First-principles data

## CoNiGeSi (P21/m)
MACE-MPA-0 (machine-learned potential) results
remark: without LO-TO splitting
top zone-centre optical mode: 359 cm-1

## TiMoN2 (P-3m1)
DFT (PBEsol) results
remark: without LO-TO splitting
top zone-centre optical mode: 622 cm-1

## Co3NiB2 (Fmm2)
SevenNet-0 (machine-learned potential) results
remark: without LO-TO splitting
top zone-centre optical mode: 515 cm-1

## PbSn4Se5 (I4/mmm)
MACE-MPA-0 (machine-learned potential) results
remark: without LO-TO splitting
top zone-centre optical mode: 153 cm-1

## RuNiAl2 (P4/mmm)
DFT (PBE) results
remark: without LO-TO splitting
top zone-centre optical mode: 372 cm-1

## FeSeS (Pmn21)
MACE-MPA-0 (machine-learned potential) results
remark: without LO-TO splitting
top zone-centre optical mode: 330 cm-1

## GeSi2C2Sn (I-4m2)
DFT (PBEsol) results
remark: without LO-TO splitting
top zone-centre optical mode: 607 cm-1

## Cd5S2Se2Te (I-4m2)
Stillinger-Weber (force field) results
remark: without LO-TO splitting
top zone-centre optical mode: 372 cm-1

## Fe3Co2Ni (P4/mmm)
PET-OMat-S (machine-learned potential) results
remark: without LO-TO splitting
top zone-centre optical mode: 247 cm-1

## TiNiSi (F-43m)
PET-OMat-S (machine-learned potential) results
remark: without LO-TO splitting
top zone-centre optical mode: 334 cm-1

## NbAsP (C2/m)
PET-OMat-S+D3(BJ) (machine-learned potential) results
remark: without LO-TO splitting
top zone-centre optical mode: 367 cm-1

## NaCoF4 (Cmmm)
PET-OMat-S (machine-learned potential) results
remark: without LO-TO splitting
top zone-centre optical mode: 560 cm-1